formula; symmetry; method; result
K2RhO2F; P-3m1, #164; DFT (r2SCAN); electron eff. mass (ab plane) 4.6 m0
CdZnO2; Pc, #7; DFT (r2SCAN); "electron mass 21° off the a-axis 0.14 m0; electron effective mass perpendicular to that direction 0.17 m0"
LiCaUBr6; P-31c; r²SCAN+U; "electron eff. mass (ab plane) 6.3 m0; electron m* (∥ c) 4.7 m0"
CsK2At3; P-3m1, #164; r²SCAN+rVV10; "electron eff. mass (ab plane) 0.29 m0; electron m* (∥ c) 0.28 m0"
Ag5(PO4)F2; Amm2, #38; DFT (r2SCAN); "electron effective mass along the a axis 0.34 m0; electron m* (∥ c) 0.50 m0; electron effective mass along [010] 0.60 m0"
Li3DyP2; P-3m1; DFT (r2SCAN); "electron eff. mass (ab plane) 0.30 m0; electron m* (∥ c) 0.45 m0"
K2Pb2Te2Se; C2/m; r²SCAN+rVV10; "electron effective mass at 11° from the c axis 0.22 m0; electron effective mass at 11° from the normal to the bc plane 0.83 m0; electron effective mass along [010] 2.1 m0"
Ca2Cr(PO4)2·2H2O; P-1; r²SCAN+U; "electron effective mass at 8° from the normal to the bc plane 14 m0; electron effective mass at 9° from the c axis 23 m0"